DFT results

indium zinc oxide (amorphous, 1 In per 5 Zn), Zn atom (neighbours O at 1.88, 1.89 and 1.89 Å; nearest metal Zn at 2.74 Å; 2.58 Å from the defect) at an O vacancy (charge +2; the missing O was bonded to 2 In and 2 Zn; nearest metals Zn at 2.0 Å, In at 2.4 Å, Zn at 2.6 Å, In at 2.9 Å and Zn at 3.3 Å)
functional: r2SCAN ΔSCF
remark: not checked against measurements; a learned potential made the glass; without the cell's charged background, about 0.2 eV higher per unit of positive charge
Zn 2p binding energy relative to the average for zinc in the defect-free film: 0.69 eV

lone aluminum adatom on monolayer WS$_2$
functional: transition-state theory on HSE06//r2SCAN+rVV10 with r2SCAN+rVV10's prefactor
remark: the same calculation in r2SCAN+rVV10 missed its lab check on barriers; the program warned about an electronic state
hop frequency per pathway in the easiest direction at 25 °C: 2.7e+10 s⁻¹
hop frequency per pathway in the easiest direction at 100 °C: 7.2e+10 s⁻¹

aqueous-phase complex formation equilibrium [Ti(H$_2$O)$_6$]³⁺ + H$_2$PO$_4$⁻ ⇄ [Ti(H$_2$PO$_4$)(H$_2$O)$_5$]²⁺ + H$_2$O, ligand, in any protonation state: phosphate
functional: ωB97M-V/C-PCM//B3LYP-D4 with no outer waters
remark: the same calculation in ωB97M-V/SMD missed its lab check
log K for binding at 25 °C: 15.6

TaC (Fm-3m), free-standing 0.22 nm thick (100) film, 1 atomic layer, 300 K, current along [001]
functional: RPBE on rescaled r2SCAN geometries
remark: not checked against measurements
ballistic conductance per unit width at E − E$_F$ = -0.2 eV: 1.94 G₀/nm
ballistic conductance per unit width at E − E$_F$ = -0.1 eV: 1.83 G₀/nm
ballistic conductance per unit width at E − E$_F$ = +0.1 eV: 1.83 G₀/nm
ballistic conductance per unit width at E − E$_F$ = +0.2 eV: 2.00 G₀/nm

wurtzite ZnO (P63mc), Ru on Zn's site, net spin 0 μB at charge +2 and 1 μB at charge +1, in a metastable form at charge +1
functional: DD-r2SCAN
remark: a lower electronic state was found; the carrier changes its orbital on the way; from an extrapolated curve; such barriers missed their lab check, and real ones can be far lower
classical electron trapping barrier from configuration-coordinate potential energy curves, defect charge +2 before capture: 0.00 eV

ZnEt2 adsorbed on bare anatase TiO2(001), coverage 0.78 per nm², reacted: split into ZnC2H5 (on O and Ti) and C2H5 (on Ti), 1 Zn-C bond opened
functional: ωB97M-V//r2SCAN+rVV10
remark: not checked against measurements; the real surface's reconstruction is left out; the surface is metastable, as it has a lower form; other products may be lower
reactive chemisorption energy, gas-phase reference (negative = exothermic): -2.23 eV

indium zinc oxide (amorphous, 2 In per 1 Zn), In atom (bonded to 5 O; to 6 O without the defect; 2.15 Å from the defect) at an O vacancy (charge +2; the missing O was bonded to 2 In and 1 Zn; nearest metals Zn at 1.5 Å, In at 2.1 Å, Zn at 2.7 Å, In at 2.9 Å and Zn at 3.1 Å)
functional: r²SCAN
remark: not checked against measurements; a learned potential made the glass; without the cell's charged background, about 0.2 eV higher per unit of positive charge; with the core hole its sign may differ
In 1s XPS binding energy shift (initial-state approximation) referenced to the mean of all In sites in the defect-free film: 0.14 eV
defect-induced initial-state shift in the In 1s binding energy of the same atom: -0.10 eV

zincblende aluminium arsenide (F-43m), Al-site Cr, overall spin moment 2 μB when the defect charge is +1, 3 μB when it is 0
functional: HISS
remark: may be a broken-symmetry spin state
ΔQ (+1/0): 2.32 amu^½ Å
largest atom displacement on changing charge state, +1/0: 0.11 angstrom

wurtzite AlN (P63mc), Be on Al's site next to a vacancy of N, charge -1, spin 1/2, about Cs symmetry, nucleus: N with 4 Al at 1.86 to 1.94 Å, 4.78 Å from the atom with the most spin, mean of 2 alike
functional: r2SCAN on HSE06 geometries
remark: in a test radical the isotropic part was over 25% off the all-electron value
isotropic ¹⁴N hfcc: 27.2 MHz
axial part b of the ¹⁴N hyperfine interaction (A∥ = a$_{iso}$ + 2b): 2.03 MHz

amorphous indium gallium zinc oxide with an atomic ratio of In:Ga:Zn = 2:1:1, Ga atom (bonded to 4 O; 3.85 Å from the defect) at an O vacancy holding one H (charge +1; as H on metal; the missing O was bonded to 3 In; nearest metals In at 1.9 Å, In at 2.1 Å, In at 2.3 Å, In at 3.1 Å and Ga at 3.3 Å)
functional: HSE06 on r2SCAN geometries
remark: such values missed their lab check; a learned potential made the glass
nuclear quadrupole coupling constant C_Q of ⁷¹Ga: 12.3 MHz

VCl$_4$ + (CH$_3$)$_3$CNH$_2$ → V((CH$_3$)$_3$CNH)Cl$_3$ + HCl (protonolysis, gas phase)
functional: ωB97M-V//ωB97X-D3(BJ)
Eckart tunneling correction factor for the highest transition state at 100 °C: 1.8
Eckart tunneling correction factor for the highest transition state at 200 °C: 1.4
Eckart tunneling correction factor for the highest transition state at 300 °C: 1.3
Eckart tunneling correction factor for the highest transition state at 400 °C: 1.2

fluorinated monoclinic ZrO2(-111), with 18.0 F per nm², reaction Zr* + 4 F* + 2 SiCl4(g) → Zr vacancy + ZrF2Cl2(g) + 2 SiFCl3(g) at a top Zr atom (originally bonded to 6 F; already out on the surface, 6.4 Å from its lattice site), in a rebuilt form of the surface, 1.33 nm² cell
functional: HSE06-D3(BJ)//r2SCAN+rVV10
remark: r2SCAN+rVV10 missed its lab check on which materials etch; the surface has many rebuilt forms, and lower ones may exist; the surface is metastable, as it has a lower form
ΔE$_{rxn}$ per atom removed (overall reaction): 1.88 eV